| Formula | Space group | System | Method | Remark | Result |
|---|---|---|---|---|---|
| ZnTi2O2(AsO4)2(100) | P2_1/c | against: Si | band alignment (HSE06, as a correction to r2SCAN+rVV10) | about 0.4 eV more on a face of like energy | barrier for electrons from silicon by HSE06 at the most stable face 0.16 eV; limiting barrier from silicon by HSE06 0.16 eV |
| InVI3(010) | Cmcm | against: Si | band alignment (HSE06, as a correction to r2SCAN+rVV10) | - | barrier for electrons from silicon by HSE06 at the most stable face 1.82 eV; barrier for holes from silicon by HSE06 at the most stable face -0.34 eV; limiting barrier from silicon by HSE06 -0.34 eV |
| Li2SnF6 | P-31m | (10-10) surface, against: Si | band alignment (HSE06, as a correction to r2SCAN+rVV10) | - | barrier for electrons from silicon by HSE06 at the most stable face 1.63 eV; barrier for holes from silicon by HSE06 at the most stable face 5.09 eV; limiting barrier from silicon by HSE06 1.63 eV |
| CaMg7Ni2O10 | C2/m | (001) surface, against: Si | band alignment (HSE06, as a correction to r2SCAN+U+rVV10) | - | barrier for electrons from silicon by HSE06 at the most stable face 4.38 eV; barrier for holes from silicon by HSE06 at the most stable face -0.46 eV; limiting barrier from silicon by HSE06 -0.46 eV |
| Mg3NiO4(100) | Pm-3m | against: Si | band alignment (HSE06, as a correction to r2SCAN+U+rVV10) | from the mean of two faces 0.4 eV apart | barrier for electrons from silicon by HSE06 at the most stable face 3.66 eV; barrier for holes from silicon by HSE06 at the most stable face 0.30 eV; limiting barrier from silicon by HSE06 0.30 eV |
| GaVI2Br(010) | Cmcm | against: Si | band alignment (HSE06, as a correction to r2SCAN+rVV10) | - | barrier for electrons from silicon by HSE06 at the most stable face 1.90 eV; barrier for holes from silicon by HSE06 at the most stable face -0.23 eV; limiting barrier from silicon by HSE06 -0.23 eV |
| CaMg5Ni2O8(001) | I4/mmm | against: Si | band alignment (HSE06, as a correction to r2SCAN+U+rVV10) | from the mean of two faces 0.6 eV apart | barrier for electrons from silicon by HSE06 at the most stable face 3.66 eV; barrier for holes from silicon by HSE06 at the most stable face -0.03 eV; limiting barrier from silicon by HSE06 -0.03 eV |
| KBaBi(BO3)2(001) | C2/m | against: Si | band alignment (HSE06, as a correction to r2SCAN+rVV10) | - | barrier for electrons from silicon by HSE06 at the most stable face 3.98 eV; barrier for holes from silicon by HSE06 at the most stable face -0.84 eV; limiting barrier from silicon by HSE06 -0.84 eV |